Calculated properties

SrY4In5 in P4/mmm by r²SCAN → distance between the nearest yttrium and indium atoms 3.23 Å, distance between the nearest strontium and indium atoms 3.50 Å
trigonal palladium zirconium telluride PdZrTe2 in P3m1, No. 156 by r2SCAN+rVV10 → me* (DOS) 3.8 m0, effective density of states for electrons at T = 300 K 1.9e+20 cm⁻³, energy difference between the first and second conduction bands 1.06 eV, effective mass (holes) 0.35 m0, valence-band density-of-states effective mass 0.39 m0, Nv at 300 K 6e+18 cm⁻³
rhombohedral intermetallic Hf2V3Al in R-3m, No. 166 by r²SCAN (remark: metallic, and in good metals electrons carry most of the heat) → Pugh's ductility index (B/G) 2.08, longitudinal wave velocity 4.60 km/s, shear wave velocity 2.49 km/s, vm 2.78 km/s, characteristic Debye temperature Θ 321 K, amorphous limit of the lattice thermal conductivity 0.81 W/m-K
orthorhombic intermetallic Sr2Rh3Sn4 in Fmmm, No. 69, 119Sn Mössbauer spectrum by r²SCAN → Sn Mössbauer isomer shift with respect to CaSnO3 or SnO2 2.10 mm/s, electric quadrupole splitting at the tin nucleus 1.32 mm/s, zz component of the Sn electric-field-gradient tensor in its principal axis system -15.8 ×10²¹ V/m², quadrupole asymmetry parameter for tin 0.25
ScRuIrSi in F-43m by r²SCAN → ε′(633 nm) 16, imaginary dielectric function ε2(633 nm) 24
monoclinic cobalt rhodium telluride CoRhTe4 in P2/m, No. 10 by r2SCAN+rVV10 → absorptive part ε2 of the interband dielectric function averaged from 800 to 2500 nm 24
rhombohedral thallium cobalt chromium chloride TlCo2CrCl8 in R-3, No. 148 by HSE → computed bandgap 2.90 eV
monoclinic lithium magnesium chloride Li2Mg3Cl8 in C2/m, No. 12 by r²SCAN → ΔEf -2.12 eV/atom
Sr5YZn6 in Cmmm by r²SCAN → ε′(633 nm) -3.3, imaginary dielectric function ε2(633 nm) 12
orthorhombic intermetallic Hf2Zn2Al in Cmmm, No. 65 by r²SCAN → reflectance at 450 nm 51 %, reflectance at 550 nm 50 %, reflectance at 633 nm 54 %, reflectance at 650 nm 55 %
tetragonal niobium molybdenum antimonide Nb4MoSb4 in I4/m, No. 87 by r²SCAN → Sb 5p orbital occupancy per atom 3.3, normalized first moment of the occupied Sb 5p projected density of states about EF -3.37 eV
orthorhombic intermetallic SrAl in Cmcm, No. 63 by r²SCAN → absorption cross section per particle volume (C_abs/V) for a small sphere immersed in water, 400 to 700 nm 26 μm²/μm³, absorption cross section per particle volume (C_abs/V) for a small sphere immersed in water, 700 to 1350 nm 7.8 μm²/μm³
triclinic barium europium neptunium oxide Ba2EuNpO6 in P-1, No. 2 by r2SCAN+U → average Bader charge of Ba 1.57 e, average Bader charge of Eu 1.87 e, average Bader charge of Np 2.70 e, average Bader charge of O -1.29 e
NiV2Te2O10 in P-1 by r2SCAN+U → average nickel spin moment with its induced spin polarisation included 2 μB
PrAlGe in I41md by r²SCAN → worst-axis resistivity scaling figure of merit ρ0 × λ 244 ×10⁻¹⁶ Ω m²
rhombohedral magnesium zinc iridium oxide Mg2ZnIrO6 in R3, No. 146 by r²SCAN → electron effective mass in the ab plane 2.0 m0, electron effective mass along c 2.2 m0
Sr2MgPt4Sn3 in P-4m2 by r²SCAN → average Bader volume per Sr atom 19.2 Å³, average Bader volume per Mg atom 6.8 Å³, average Bader volume per Pt atom 29.6 Å³, average Bader volume per Sn atom 21.6 Å³
hexagonal CuNd3SiS7 in P6_3, No. 173 by r²SCAN → Pugh's ductility index (B/G) 1.89, longitudinal wave velocity 5.06 km/s, shear wave velocity 2.82 km/s, vm 3.13 km/s, characteristic Debye temperature Θ 335 K, amorphous limit of the lattice thermal conductivity 0.77 W/m-K
triclinic C12H20N2NiO12 in P-1, No. 2 by r2SCAN+U+rVV10 → average Bader charge of N -1.35 e, average Bader charge of H 0.47 e, average Bader charge of Ni 1.43 e, average Bader charge of C 0.60 e, average Bader charge of O -1.28 e
monoclinic strontium aluminum silicide Sr2AlSi in P2_1/m, No. 11 by r²SCAN → volume per atom 30.6 A^3/atom
C17H20O2 in P-1 by r2SCAN+rVV10 shifted to the HSE06 gap → threshold energy for direct absorption of 1 per micrometer 3.81 eV, computed onset energy in excess of the band gap Eg 0.01 eV, threshold energy for direct absorption of 10 per micrometer 3.87 eV, direct contribution to the absorption coefficient at 589 nm 0.00 per μm, ideal solar cell efficiency η (thickness L = 0.5 μm, direct absorption) 0.2 %
orthorhombic intermetallic Y2Pt2Sn in Cmmm, No. 65 by r²SCAN → worst-axis resistivity scaling figure of merit ρ0 × λ 19.5 ×10⁻¹⁶ Ω m²
CsCaBi in P4/nmm by r2SCAN+rVV10 shifted to the HSE06 gap → ordinary-ray index of refraction at a wavelength of 589 nm 3.27, nc(589 nm) 3.39
triclinic MnPF in P-1, No. 2 by r²SCAN → stiffness coefficient c44 18.8 GPa, stiffness coefficient c55 45.2 GPa, stiffness coefficient c66 24.9 GPa, stiffness coefficient c14 -12.2 GPa, stiffness coefficient c15 -9.9 GPa, stiffness coefficient c16 -2.6 GPa